{"formula": "HfTi₂Nb₃C₆", "sg": "C2/m, No. 12", "xc": "PBEsol", "cell volume per atom [Å³/atom]": 10.9}
{"formula": "HfZr₂TiS₈", "case": "2D slab", "xc": "r²SCAN", "mean NN distance [angstrom]": 2.492, "thickness d from the bottommost to the topmost atom [angstrom]": 2.907, "lattice parameter along the a axis [angstrom]": 6.258, "unit-cell edge length b [angstrom]": 7.237, "average distance from Hf to its 6 nearest neighbors [angstrom]": 2.534, "average distance from Zr to its 6 nearest neighbors [angstrom]": 2.561}
{"formula": "HfTiN", "sg": "Cmmm, No. 65", "case": "(100) surface, 10.4 Å thick film", "xc": "PBEsol", "density of states within about 0.2 eV of the Fermi energy [states/eV per atom]": 0.659}
{"formula": "ZrVTe₃S₅", "sg": "P1, No. 1", "xc": "PBEsol", "cell volume per atom [Å³/atom]": 22.0}
{"formula": "AgLiCl₂", "sg": "R3̄m, No. 166", "case": "(101̄0) surface, 6.4 Å thick film", "xc": "r²SCAN", "ionization energy [eV]": 6.20}
{"formula": "beta-GaS", "sg": "P63/mmc", "case": "neutral S-on-Ga antisite, 32-atom cell", "xc": "PBE+D3(BJ)", "cell spin magnetic moment [μB]": 1, "maximum spin magnetic moment on a single atom [μB]": 0.304}
{"formula": "C₃Si", "sg": "R3m, No. 160", "case": "(112̄0) surface, 4.3 Å thick film", "xc": "PBE", "ionization energy [eV]": 4.67}
{"formula": "ordered Ga₀.₅Al₁.₅O₃", "sg": "R3, No. 146", "case": "Ge-for-Al substitution (site 2 of 3), site fraction 1/12", "xc": "PBEsol", "lattice parameter along the a axis [angstrom]": 4.865, "unit-cell parameter c [angstrom]": 13.22, "⟨d⟩ from the doped site to its 6 NNs [angstrom]": 2.065, "relative change in mean atomic volume [%]": 2.130}